When the perovskite compound SrTiO3 ((110) film clamped to the lattice of SrVO3, space group Imm2, pseudocubic axes a ≤ b) is calculated with PBEsol (remark: the same calculation in r2SCAN+rVV10 missed its lab check; functionals disagree on whether it's polar; the cell is polar, so this may be a frozen ferroelectric's response; r2SCAN+rVV10 missed a lab check of how strain shifts anatase's soft mode; omits the quantum motion that keeps real SrTiO3 non-polar), the soft-mode frequency ω_s in the a direction is 54 cm⁻¹, the soft-mode frequency (E ∥ b) is 54 cm⁻¹, the soft-mode frequency (E ∥ c) is 137 cm⁻¹, the relative contribution of the soft mode to the lattice dielectric constant along a is 0.35, the soft-mode share of the b-axis lattice permittivity is 0.35 and the soft-mode fraction of the ionic dielectric constant along c is 0.80.
We ran LDA on (Ta, N) co-substituted perovskite SrTiO3 (1 Ta on Ti sites and 1 N on O sites per 4 formula units) (lowest-energy config. found, stress = 0, SG P4, pseudocubic a ≤ b ≤ c) (remark: the same calculation in r2SCAN+rVV10 missed its lab check; the cell is polar, so this may be a frozen ferroelectric's response; omits the quantum motion that keeps real SrTiO3 non-polar) and found that its soft-mode frequency ω_s in the a direction is 70 cm⁻¹, its soft-mode frequency (E ∥ b) is 70 cm⁻¹, its soft-mode frequency (E ∥ c) is 105 cm⁻¹, its relative contribution of the soft mode to the lattice dielectric constant along a is 0.25, its soft-mode share of the b-axis lattice permittivity is 0.25 and its soft-mode fraction of the ionic dielectric constant along c is 0.12.
We ran r2SCAN+rVV10 on perovskite SrTiO3 with 1 Zn for Ti and 2 Nb for Ti in 8 formula units (lowest arrangement found, stress-free, space group P1, pseudocubic axes a ≤ b ≤ c) (remark: this method missed its lab check; functionals give different space groups; the cell is polar, so this may be a frozen ferroelectric's response; omits the quantum motion that keeps real SrTiO3 non-polar) and found that its soft-mode frequency ω_s in the a direction is 39 cm⁻¹, its soft-mode frequency (E ∥ b) is 39 cm⁻¹, its soft-mode frequency (E ∥ c) is 97 cm⁻¹, its relative contribution of the soft mode to the lattice dielectric constant along a is 0.10, its soft-mode share of the b-axis lattice permittivity is 0.11 and its soft-mode fraction of the ionic dielectric constant along c is 0.11.
We ran r2SCAN+rVV10 on Sn-substituted anatase TiO2 (1 Sn on Ti sites per 8 formula units) (fully relaxed, P-42m, axes of the ideal anatase cell, a ≤ b) (remark: this method missed its lab check) and found that its soft-mode frequency ω_s in the a direction is 127 cm⁻¹, its soft-mode frequency (E ∥ b) is 127 cm⁻¹, its soft-mode frequency (E ∥ c) is 309 cm⁻¹, its relative contribution of the soft mode to the lattice dielectric constant along a is 0.15, its soft-mode share of the b-axis lattice permittivity is 0.15 and its soft-mode fraction of the ionic dielectric constant along c is 0.37.
When the perovskite compound SrTiO3 ((111) film at +2% biaxial strain, space group Cc, pseudocubic axes a ≤ b ≤ c) is calculated with PBEsol (remark: the same calculation in r2SCAN+rVV10 missed its lab check; functionals give different space groups; the cell is polar, so this may be a frozen ferroelectric's response; r2SCAN+rVV10 missed a lab check of how strain shifts anatase's soft mode; omits the quantum motion that keeps real SrTiO3 non-polar), the soft-mode frequency ω_s in the a direction is 36 cm⁻¹, the soft-mode frequency (E ∥ b) is 43 cm⁻¹, the soft-mode frequency (E ∥ c) is 43 cm⁻¹, the relative contribution of the soft mode to the lattice dielectric constant along a is 0.25, the soft-mode share of the b-axis lattice permittivity is 0.39 and the soft-mode fraction of the ionic dielectric constant along c is 0.40.
We ran r2SCAN+rVV10 on perovskite BaTiO3 with 2 Nb for Ti and 1 Ba vacancy in 8 formula units (lowest arrangement found, stress-free, space group Cm, pseudocubic axes a ≤ b ≤ c) (remark: this method missed its lab check; the cell is polar, so this may be a frozen ferroelectric's response) and found that its soft-mode frequency ω_s in the a direction is 210 cm⁻¹, its soft-mode frequency (E ∥ b) is 210 cm⁻¹, its soft-mode frequency (E ∥ c) is 84 cm⁻¹, its relative contribution of the soft mode to the lattice dielectric constant along a is 0.15, its soft-mode share of the b-axis lattice permittivity is 0.15 and its soft-mode fraction of the ionic dielectric constant along c is 0.80.
We ran PBEsol on Ca-alloyed SrTiO3 perovskite with 4 Ca on the Sr sublattice per 8 formula units (single quasirandom P1 structure, (110) thin film at a biaxial misfit strain of +2%, pseudocubic lattice parameters a ≤ b) (remark: the same calculation in r2SCAN+rVV10 missed its lab check; the perovskite cell's tilts and polarity may come from its cation order; for one orientation of the dopants; the cell is polar, so this may be a frozen ferroelectric's response; r2SCAN+rVV10 missed a lab check of how strain shifts anatase's soft mode; omits the quantum motion that keeps real SrTiO3 non-polar) and found that its soft-mode frequency ω_s in the a direction is 50 cm⁻¹, its soft-mode frequency (E ∥ b) is 84 cm⁻¹, its soft-mode frequency (E ∥ c) is 66 cm⁻¹, its relative contribution of the soft mode to the lattice dielectric constant along a is 0.26, its soft-mode share of the b-axis lattice permittivity is 0.14 and its soft-mode fraction of the ionic dielectric constant along c is 0.17.
We ran LDA on the anatase polymorph of TiO2 with 1 O-site vacancy and substitution of 1 Ti by Sr per 16 formula units (lowest-energy config. found, stress = 0, SG Pm, ideal anatase axes a ≤ b) (remark: the same calculation in r2SCAN+rVV10 missed its lab check; the cell is polar, so this may be a frozen ferroelectric's response) and found that its soft-mode frequency ω_s in the a direction is 256 cm⁻¹, its soft-mode frequency (E ∥ b) is 133 cm⁻¹, its soft-mode frequency (E ∥ c) is 322 cm⁻¹, its relative contribution of the soft mode to the lattice dielectric constant along a is 0.18, its soft-mode share of the b-axis lattice permittivity is 0.21 and its soft-mode fraction of the ionic dielectric constant along c is 0.39.
We ran PBEsol on TiO2 in its rutile form ((101) film at -2% biaxial strain, space group P21/c, the ideal rutile cell's axes) (remark: the same calculation in r2SCAN+rVV10 missed its lab check; r2SCAN+rVV10 missed a lab check of how strain shifts anatase's soft mode; undoped rutile TiO2 comes out much too soft) and found that its soft-mode frequency ω_s in the a direction is 87 cm⁻¹, its soft-mode frequency (E ∥ b) is 78 cm⁻¹, its soft-mode frequency (E ∥ c) is 87 cm⁻¹, its relative contribution of the soft mode to the lattice dielectric constant along a is 0.70, its soft-mode share of the b-axis lattice permittivity is 0.21 and its soft-mode fraction of the ionic dielectric constant along c is 0.76.
We ran PBEsol on a rutile cell of 16 TiO2 formula units with substitution of 1 Mg for Ti and 2 F for O (lowest-energy arrangement identified, zero stress, space group Cm (No. 8), axes of the ideal rutile cell with a ≤ b) (remark: the same calculation in r2SCAN+rVV10 missed its lab check; functionals disagree on whether it's polar; the soft mode is very sensitive to the pseudopotentials; the cell is polar, so this may be a frozen ferroelectric's response; undoped rutile TiO2 comes out much too soft) and found that its soft-mode frequency ω_s in the a direction is 37 cm⁻¹, its soft-mode frequency (E ∥ b) is 37 cm⁻¹, its soft-mode frequency (E ∥ c) is 68 cm⁻¹, its relative contribution of the soft mode to the lattice dielectric constant along a is 0.59, its soft-mode share of the b-axis lattice permittivity is 0.59 and its soft-mode fraction of the ionic dielectric constant along c is 0.12.
We ran r2SCAN+rVV10 on RP Sr5Ti4O13 ((001) film clamped to the lattice of SrMoO3, space group Cmc21, the ideal Ruddlesden-Popper cell's axes a ≤ b) (remark: this method missed its lab check; the cell is polar, so this may be a frozen ferroelectric's response; r2SCAN+rVV10 missed a lab check of how strain shifts anatase's soft mode) and found that its soft-mode frequency ω_s in the a direction is 116 cm⁻¹, its soft-mode frequency (E ∥ b) is 116 cm⁻¹, its soft-mode frequency (E ∥ c) is 173 cm⁻¹, its relative contribution of the soft mode to the lattice dielectric constant along a is 0.40, its soft-mode share of the b-axis lattice permittivity is 0.40 and its soft-mode fraction of the ionic dielectric constant along c is 0.20.
When a rutile TiO2 supercell (8 formula units) containing 2 oxygen vacancies and 2 Pb substituting for Ti (lowest-energy arrangement identified, zero stress, space group Cm (No. 8), axes of the ideal rutile cell with a ≤ b) is calculated with r2SCAN+rVV10 (remark: this method missed its lab check; the rutile cell is probably only metastable; the rutile cell is partly reconstructed; the cell is polar, so this may be a frozen ferroelectric's response; undoped rutile TiO2 comes out much too soft), the soft-mode frequency ω_s in the a direction is 138 cm⁻¹, the soft-mode frequency (E ∥ b) is 138 cm⁻¹, the soft-mode frequency (E ∥ c) is 47 cm⁻¹, the relative contribution of the soft mode to the lattice dielectric constant along a is 0.21, the soft-mode share of the b-axis lattice permittivity is 0.21 and the soft-mode fraction of the ionic dielectric constant along c is 0.41.
We ran LDA on TiO2 in the rutile structure with Mg on 1 of the Ti sites and 1 O site left vacant in 8 formula units (most stable candidate in the search, +2% biaxially strained (001) layer with Cm symmetry, rutile prototype axes with b ≥ a) (remark: the same calculation in r2SCAN+rVV10 missed its lab check; functionals disagree on whether it's polar; r2SCAN+rVV10 missed a lab check of how strain shifts anatase's soft mode; undoped rutile TiO2 comes out much too soft) and found that its soft-mode frequency ω_s in the a direction is 82 cm⁻¹, its soft-mode frequency (E ∥ b) is 82 cm⁻¹, its soft-mode frequency (E ∥ c) is 98 cm⁻¹, its relative contribution of the soft mode to the lattice dielectric constant along a is 0.21, its soft-mode share of the b-axis lattice permittivity is 0.21 and its soft-mode fraction of the ionic dielectric constant along c is 0.14.
We ran r2SCAN+rVV10 on Y-substituted BaTiO3 perovskite (2 Y replacing Ti, 1 O vacancy, 8-f.u. cell) (lowest-energy config. found, stress = 0, SG P1, pseudocubic a ≤ b ≤ c) (remark: this method missed its lab check) and found that its soft-mode frequency ω_s in the a direction is 148 cm⁻¹, its soft-mode frequency (E ∥ b) is 154 cm⁻¹, its soft-mode frequency (E ∥ c) is 188 cm⁻¹, its relative contribution of the soft mode to the lattice dielectric constant along a is 0.12, its soft-mode share of the b-axis lattice permittivity is 0.11 and its soft-mode fraction of the ionic dielectric constant along c is 0.09.
When the anatase polymorph of TiO2 with 1 O-site vacancy and substitution of 2 Ti by Sc per 8 formula units (lowest-energy config. found, stress σ = 0, s.g. P1, ideal anatase axes a ≤ b) is calculated with PBEsol (remark: the same calculation in r2SCAN+rVV10 missed its lab check; the anatase cell is probably only metastable; the anatase cell is partly reconstructed), the soft-mode frequency ω_s in the a direction is 382 cm⁻¹, the soft-mode frequency (E ∥ b) is 142 cm⁻¹, the soft-mode frequency (E ∥ c) is 320 cm⁻¹, the relative contribution of the soft mode to the lattice dielectric constant along a is 0.17, the soft-mode share of the b-axis lattice permittivity is 0.12 and the soft-mode fraction of the ionic dielectric constant along c is 0.11.
When the anatase polymorph of TiO2 with 1 O-site vacancy and substitution of 2 Ti by Ga per 8 formula units (space group C2/m, lowest-energy configuration sampled, fully relaxed at zero pressure, a ≤ b in the parent anatase frame) is calculated with PBEsol (remark: the same calculation in r2SCAN+rVV10 missed its lab check; the anatase cell is probably only metastable), the soft-mode frequency ω_s in the a direction is 290 cm⁻¹, the soft-mode frequency (E ∥ b) is 59 cm⁻¹, the soft-mode frequency (E ∥ c) is 302 cm⁻¹, the relative contribution of the soft mode to the lattice dielectric constant along a is 0.26, the soft-mode share of the b-axis lattice permittivity is 0.11 and the soft-mode fraction of the ionic dielectric constant along c is 0.23.
We ran r2SCAN+rVV10 on perovskite KTaO3 ((001) film at +2% biaxial strain, space group Amm2, pseudocubic axes a ≤ b) (remark: this method missed its lab check; the cell is polar, so this may be a frozen ferroelectric's response; r2SCAN+rVV10 missed a lab check of how strain shifts anatase's soft mode; the soft mode is very sensitive to the pseudopotentials) and found that its soft-mode frequency ω_s in the a direction is 193 cm⁻¹, its soft-mode frequency (E ∥ b) is 193 cm⁻¹, its soft-mode frequency (E ∥ c) is 166 cm⁻¹, its relative contribution of the soft mode to the lattice dielectric constant along a is 0.45, its soft-mode share of the b-axis lattice permittivity is 0.46 and its soft-mode fraction of the ionic dielectric constant along c is 0.27.
When (Mg, La) co-substituted perovskite SrTiO3 (1 Mg on Ti sites and 2 La on Sr sites per 8 formula units) (lowest-energy config. found, stress = 0, SG P1, pseudocubic a ≤ b ≤ c) is calculated with LDA (remark: the same calculation in r2SCAN+rVV10 missed its lab check; functionals disagree on how polar it is; the cell is polar, so this may be a frozen ferroelectric's response; omits the quantum motion that keeps real SrTiO3 non-polar), the soft-mode frequency ω_s in the a direction is 81 cm⁻¹, the soft-mode frequency (E ∥ b) is 110 cm⁻¹, the soft-mode frequency (E ∥ c) is 35 cm⁻¹, the relative contribution of the soft mode to the lattice dielectric constant along a is 0.55, the soft-mode share of the b-axis lattice permittivity is 0.30 and the soft-mode fraction of the ionic dielectric constant along c is 0.12.
We ran r2SCAN+rVV10 on Mg-alloyed SrHfO3 perovskite with 1 Mg on the Sr sublattice per 8 formula units (stress-free, space group Pm, pseudocubic axes a ≤ b ≤ c) (remark: this method missed its lab check) and found that its soft-mode frequency ω_s in the a direction is 255 cm⁻¹, its soft-mode frequency (E ∥ b) is 187 cm⁻¹, its soft-mode frequency (E ∥ c) is 195 cm⁻¹, its relative contribution of the soft mode to the lattice dielectric constant along a is 0.13, its soft-mode share of the b-axis lattice permittivity is 0.13 and its soft-mode fraction of the ionic dielectric constant along c is 0.22.
We ran PBEsol on rutile TiO2 with 1 Mg for Ti and 2 interstitial H in 8 formula units (lowest arrangement found, stress-free, space group Cm, the ideal rutile cell's axes a ≤ b) (remark: the same calculation in r2SCAN+rVV10 missed its lab check; undoped rutile TiO2 comes out much too soft) and found that its soft-mode frequency ω_s in the a direction is 220 cm⁻¹, its soft-mode frequency (E ∥ b) is 182 cm⁻¹, its soft-mode frequency (E ∥ c) is 106 cm⁻¹, its relative contribution of the soft mode to the lattice dielectric constant along a is 0.15, its soft-mode share of the b-axis lattice permittivity is 0.10 and its soft-mode fraction of the ionic dielectric constant along c is 0.41.
When rutile TiO2 with 2 Al for Ti and 1 O vacancy in 16 formula units (lowest arrangement found, (001) film at -2% biaxial strain, space group Fmm2, the ideal rutile cell's axes a ≤ b) is calculated with r2SCAN+rVV10 (remark: this method missed its lab check; the rutile cell can't hold a distortion that may lower it; functionals disagree on whether it's polar; the cell is polar, so this may be a frozen ferroelectric's response; r2SCAN+rVV10 missed a lab check of how strain shifts anatase's soft mode; undoped rutile TiO2 comes out much too soft), the soft-mode frequency ω_s in the a direction is 92 cm⁻¹, the soft-mode frequency (E ∥ b) is 92 cm⁻¹, the soft-mode frequency (E ∥ c) is 56 cm⁻¹, the relative contribution of the soft mode to the lattice dielectric constant along a is 0.28, the soft-mode share of the b-axis lattice permittivity is 0.28 and the soft-mode fraction of the ionic dielectric constant along c is 0.56.
When Ruddlesden-Popper Sr3Ti2O7 with 1 Ti replaced by Hf per 2 formula units (stress-free, space group C2, the ideal Ruddlesden-Popper cell's axes a ≤ b) is calculated with PBEsol (remark: the same calculation in r2SCAN+rVV10 missed its lab check; the cell is polar, so this may be a frozen ferroelectric's response; its symmetry isn't settled), the soft-mode frequency ω_s in the a direction is 17 cm⁻¹, the soft-mode frequency (E ∥ b) is 17 cm⁻¹, the soft-mode frequency (E ∥ c) is 207 cm⁻¹, the relative contribution of the soft mode to the lattice dielectric constant along a is 0.19, the soft-mode share of the b-axis lattice permittivity is 0.27 and the soft-mode fraction of the ionic dielectric constant along c is 0.26.
When the anatase polymorph of TiO2 with 1 O-site vacancy and substitution of 2 Ti by Nd per 16 formula units (lowest-energy config. found, stress σ = 0, s.g. P1, ideal anatase axes a ≤ b) is calculated with r2SCAN+rVV10 (remark: this method missed its lab check; the cell is polar, so this may be a frozen ferroelectric's response), the soft-mode frequency ω_s in the a direction is 264 cm⁻¹, the soft-mode frequency (E ∥ b) is 137 cm⁻¹, the soft-mode frequency (E ∥ c) is 336 cm⁻¹, the relative contribution of the soft mode to the lattice dielectric constant along a is 0.12, the soft-mode share of the b-axis lattice permittivity is 0.14 and the soft-mode fraction of the ionic dielectric constant along c is 0.08.
When perovskite SrTiO3 with 1 Hf for Ti in 4 formula units ((001) film at 0% biaxial strain, space group P1, pseudocubic axes a ≤ b) is calculated with PBEsol (remark: the same calculation in r2SCAN+rVV10 missed its lab check; for one orientation of the dopants; the cell is polar, so this may be a frozen ferroelectric's response; r2SCAN+rVV10 missed a lab check of how strain shifts anatase's soft mode; omits the quantum motion that keeps real SrTiO3 non-polar), the soft-mode frequency ω_s in the a direction is 89 cm⁻¹, the soft-mode frequency (E ∥ b) is 93 cm⁻¹, the soft-mode frequency (E ∥ c) is 52 cm⁻¹, the relative contribution of the soft mode to the lattice dielectric constant along a is 0.11, the soft-mode share of the b-axis lattice permittivity is 0.13 and the soft-mode fraction of the ionic dielectric constant along c is 0.10.
We ran r2SCAN+rVV10 on rock-salt MgO ((111) film at -1% biaxial strain, space group R-3m, pseudocubic axes a ≤ b ≤ c) (remark: this method missed its lab check; r2SCAN+rVV10 missed a lab check of how strain shifts anatase's soft mode) and found that its soft-mode frequency ω_s in the a direction is 428 cm⁻¹, its soft-mode frequency (E ∥ b) is 428 cm⁻¹, its soft-mode frequency (E ∥ c) is 428 cm⁻¹, its relative contribution of the soft mode to the lattice dielectric constant along a is 0.67, its soft-mode share of the b-axis lattice permittivity is 0.67 and its soft-mode fraction of the ionic dielectric constant along c is 0.67.
When Ca-alloyed BaTiO3 perovskite with 5 Ca on the Ba sublattice per 8 formula units (zero-stress SQS, single configuration, sp. gr. Pmm2, pseudocubic c ≥ b ≥ a) is calculated with r2SCAN+rVV10 (remark: this method missed its lab check; the perovskite cell's tilts and polarity may come from its cation order; the cell is polar, so this may be a frozen ferroelectric's response), the soft-mode frequency ω_s in the a direction is 83 cm⁻¹, the soft-mode frequency (E ∥ b) is 83 cm⁻¹, the soft-mode frequency (E ∥ c) is 174 cm⁻¹, the relative contribution of the soft mode to the lattice dielectric constant along a is 0.57, the soft-mode share of the b-axis lattice permittivity is 0.41 and the soft-mode fraction of the ionic dielectric constant along c is 0.25.
We ran PBEsol on rutile-structured TiO2 with 1 calcium substituted for titanium and 2 interstitially incorporated hydrogen per 8 formula units (lowest-energy arrangement identified, zero stress, space group Cm (No. 8), axes of the ideal rutile cell with a ≤ b) (remark: the same calculation in r2SCAN+rVV10 missed its lab check; undoped rutile TiO2 comes out much too soft) and found that its soft-mode frequency ω_s in the a direction is 152 cm⁻¹, its soft-mode frequency (E ∥ b) is 152 cm⁻¹, its soft-mode frequency (E ∥ c) is 101 cm⁻¹, its relative contribution of the soft mode to the lattice dielectric constant along a is 0.12, its soft-mode share of the b-axis lattice permittivity is 0.17 and its soft-mode fraction of the ionic dielectric constant along c is 0.16.
When TiO2 in the rutile structure with Mg on 1 of the Ti sites and 1 O site left vacant in 8 formula units (lowest-energy configuration found, (101) film coherently strained to SnO2, space group P1, ideal rutile axes) is calculated with r2SCAN+rVV10 (remark: this method missed its lab check; for one orientation of the dopants; the cell is polar, so this may be a frozen ferroelectric's response; r2SCAN+rVV10 missed a lab check of how strain shifts anatase's soft mode; undoped rutile TiO2 comes out much too soft), the soft-mode frequency ω_s in the a direction is 79 cm⁻¹, the soft-mode frequency (E ∥ b) is 91 cm⁻¹, the soft-mode frequency (E ∥ c) is 79 cm⁻¹, the relative contribution of the soft mode to the lattice dielectric constant along a is 0.30, the soft-mode share of the b-axis lattice permittivity is 0.12 and the soft-mode fraction of the ionic dielectric constant along c is 0.59.
When rutile TiO2 with 2 In for Ti and 2 interstitial H in 8 formula units (lowest arrangement found, stress-free, space group Ima2, the ideal rutile cell's axes a ≤ b) is calculated with LDA (remark: the same calculation in r2SCAN+rVV10 missed its lab check; undoped rutile TiO2 comes out much too soft), the soft-mode frequency ω_s in the a direction is 226 cm⁻¹, the soft-mode frequency (E ∥ b) is 226 cm⁻¹, the soft-mode frequency (E ∥ c) is 146 cm⁻¹, the relative contribution of the soft mode to the lattice dielectric constant along a is 0.56, the soft-mode share of the b-axis lattice permittivity is 0.56 and the soft-mode fraction of the ionic dielectric constant along c is 0.14.
When a (100) superlattice of rutile TiO2 and SnO2 (3 and 1 cation planes in turn, stress-free, space group P2, the ideal rutile cell's axes) is calculated with r2SCAN+rVV10 (remark: this method missed its lab check; functionals disagree on whether it's polar; the cell is polar, so this may be a frozen ferroelectric's response; undoped rutile TiO2 comes out much too soft), the soft-mode frequency ω_s in the a direction is 218 cm⁻¹, the soft-mode frequency (E ∥ b) is 180 cm⁻¹, the soft-mode frequency (E ∥ c) is 59 cm⁻¹, the relative contribution of the soft mode to the lattice dielectric constant along a is 0.54, the soft-mode share of the b-axis lattice permittivity is 0.12 and the soft-mode fraction of the ionic dielectric constant along c is 0.92.
We ran LDA on calcium- and fluorine-doped TiO2 anatase (1 Ca in place of titanium and 2 F in place of oxygen in 8 formula units) (space group P-42m, lowest-energy configuration sampled, fully relaxed at zero pressure, a ≤ b in the parent anatase frame) (remark: the same calculation in r2SCAN+rVV10 missed its lab check) and found that its soft-mode frequency ω_s in the a direction is 264 cm⁻¹, its soft-mode frequency (E ∥ b) is 264 cm⁻¹, its soft-mode frequency (E ∥ c) is 259 cm⁻¹, its relative contribution of the soft mode to the lattice dielectric constant along a is 0.33, its soft-mode share of the b-axis lattice permittivity is 0.33 and its soft-mode fraction of the ionic dielectric constant along c is 0.12.
When Ge-substituted anatase TiO2 (1 Ge on Ti sites per 16 formula units) (fully relaxed, P-4m2, axes of the ideal anatase cell, a ≤ b) is calculated with PBEsol (remark: the same calculation in r2SCAN+rVV10 missed its lab check), the soft-mode frequency ω_s in the a direction is 228 cm⁻¹, the soft-mode frequency (E ∥ b) is 228 cm⁻¹, the soft-mode frequency (E ∥ c) is 325 cm⁻¹, the relative contribution of the soft mode to the lattice dielectric constant along a is 0.13, the soft-mode share of the b-axis lattice permittivity is 0.13 and the soft-mode fraction of the ionic dielectric constant along c is 0.23.